Computed values

tetragonal intermetallic FeCo₄ (No. 139) by DFT (PBE) -> lowest zone-center optical phonon frequency (negative if imaginary) 111.6 cm⁻¹
trigonal VS₂ (vanadium disulfide) (No. 164), ultrathin sheet, 2 ML by DFT (LDA) -> work function Φ 5.76 eV
tetragonal Li₂CaSiO₄ (lithium calcium silicate) (No. 121), (1 0 0)-oriented surface, 12.6 Å thick by PET-MAD-S 1.6+D3(BJ) (machine-learned potential) -> surface energy per unit area 1.40 J/m^2
trigonal C₂GeSi₂Sn (No. 156), neutral Cu in an interstitial position, vs. pure elements, 24 atoms/cell by PET-MAD-S 1.6 (machine-learned potential) -> formation enthalpy 2.73 eV
monoclinic GeS₃Sn₄Te₂ (No. 8), neutral Ge interstitial, vs. pure elements, 30 atoms/cell by MACE-MPA-0 (machine-learned potential) -> formation enthalpy 0.67 eV
monoclinic S₃Sb₄Te₃ (No. 8), ultrathin sheet, 2 ML by DFT (r2SCAN) (remark: doubtful) -> electron affinity 5.30 eV
orthorhombic hafnium titanium nitride (HfTiN) (No. 65), (0 1 0)-oriented surface, 3.7 Å thick by DFT (PBEsol) -> density of electronic states g(E) within roughly 0.2 eV on either side of the Fermi level 1.000 states/eV per atom
monoclinic lanthanum yttrium tantalum oxide (LaYTa₂O₈) (No. 3), N replacing O (site 2 of 4), site fraction 1/16 by DFT (PBE) -> total magnetization of the cell 1 μB, largest single-site spin moment (m_max) 0.566 μB
ScAlN2 (R-3m) by DFT (PBE) -> calculated energy band gap 0.78 eV
monoclinic intermetallic PdAuSn₈ (No. 5), Bi replacing Sn (site 1 of 2), site fraction 1/24 by DFT (PBEsol) -> lattice parameter a 6.540 Å, cell parameter along the b axis 11.51 Å, unit-cell parameter c 6.474 Å, ⟨d⟩ from the doped site to its 4 NNs 3.016 Å, ΔV/V (per-atom volumes) 0.629 %
rhombohedral lithium tantalum niobium sulfide (Li₂TaNbS₆) (No. 146) by MACE-MPA-0 (machine-learned potential) -> cell volume per atom 19.6 Å³/atom
InBi, (100) film, about 10 Å thick, with Sb for the outermost Bi by DFT (PBE) -> mean nearest-neighbour distance 3.110 Å, vertical distance between the top and bottom atoms 7.388 Å, shortest interatomic distance between a substituted site and the remainder of the film 3.048 Å
trigonal Mo₃S₄Se₄W (No. 156), Sb replacing Mo (site 1 of 3), site fraction 1/9 by PBE+D3(BJ) -> substitutional energy 4.74 eV
tetragonal intermetallic Fe₂Co₃Al (No. 123) by DFT (PBE) (remark: doubtful) -> spin polarisation in the vicinity of the Fermi level -22.84 %
tetragonal indium bismuth phosphide (In₂BiP) (No. 99) by DFT (LDA) -> density of electronic states g(E) within roughly 0.4 eV on either side of the Fermi level 0.310 states/eV per atom
tetragonal intermetallic Lu₂Pd₂In (No. 127) by DFT (r2SCAN) -> density of electronic states g(E) within roughly 0.4 eV on either side of the Fermi level 0.532 states/eV per atom
monoclinic CrPS₄ (chromium thiophosphate) (No. 12), ultrathin sheet, thickness 1 layer by DFT (r2SCAN) (remark: doubtful: it includes the strain energy of another functional's geometry) -> formation enthalpy -0.62 eV per atom
rhombohedral gallium scandium nitride (Ga₅ScN₆) (No. 146), neutral O in an interstitial position, supercell of 24 atoms by hybrid DFT (HSE06) -> calculated largest spacing between adjacent energy levels near the Fermi level 3.332 eV, calculated gap between the highest occupied and lowest unoccupied levels 3.332 eV
tetragonal AsIn₃P₂ (No. 119) by DFT (PBEsol) -> compression modulus 63 GPa
tetragonal tungsten disilicide(1 0 1) (No. 139), 9.0 Å thick by DFT (PBEsol) (remark: doubtful: it includes the strain energy of another functional's geometry) -> surface energy per unit area 2.46 J/m^2
tetragonal ZrO₂ (zirconium dioxide) (No. 137), (1 0 0)-oriented surface, 12.7 Å thick by DFT (LDA) (remark: doubtful: it includes the strain energy of another functional's geometry) -> surface energy per unit area 1.60 J/m^2 [lab value: ZrO2 (tetragonal, P42/nmc): mean surface energy = 0.9 J/m² (powder, nanostructure, surface enthalpy, nanocrystalline, area from XRD crystallite size, oxide melt solution calorimetry)]
monoclinic Ga₂GeO₇Si(0 1 0) (No. 8), 8.1 Å thick by HSE06@PBE -> ionisation energy 8.71 eV
AlN, (001) film, about 8 Å thick by HSE06@PBE -> calculated lowest direct band-gap energy E_dir 4.430 eV
K2Pd3Te4 (Fddd) by DFT (PBE) -> formation enthalpy -0.63 eV per atom
Ti2WMoSe4Te3S (Pm) by PBE+D3(BJ) -> density of electronic states g(E) within roughly 0.4 eV on either side of the Fermi level 0.580 states/eV per atom
trigonal iridium palladium nickel silicide (IrPd₂NiSi₂) (No. 156) by DFT (PBE) (remark: doubtful: it includes the strain energy of another functional's geometry) -> formation enthalpy -0.47 eV per atom
hexagonal intermetallic YGa₂(112̄0) (No. 191), 10.6 Å thick by optB88-vdW -> calculated energy band gap 0.00 eV [lab value: bulk YGa2 (C32, P6/mmm): band gap = 0 eV (a metal, no gap)]
Nowotny–Juza lithium zinc nitride, Mg replacing Li, site fraction 1/16 by DFT (PBE) -> lattice parameter a 4.967 Å, ⟨d⟩ from the doped site to its 4 NNs 2.125 Å, ΔV/V (per-atom volumes) 2.541 %
Heusler Co₂MnSi(1 1 0) (No. 225), 5.9 Å thick by DFT (PBE) -> work function Φ 4.54 eV
half-Heusler MnPtSn (F-43m), Ir substituting for Pt, 25% Ir by DFT (r2SCAN) -> density of electronic states g(E) within roughly 0.4 eV on either side of the Fermi level 0.566 states/eV per atom, spin polarisation in the vicinity of the Fermi level -22.82 %, total magnetization of the cell 15.69 μB, largest single-site spin moment (m_max) 4.055 μB
Si2GeSn (R3m) by MACE-MPA-0 (machine-learned potential) -> cell volume per atom 24.4 Å³/atom
rhombohedral gallium indium arsenide (Ga₂In₃As₅) (No. 160) by DFT (PBEsol) -> formation enthalpy -0.21 eV per atom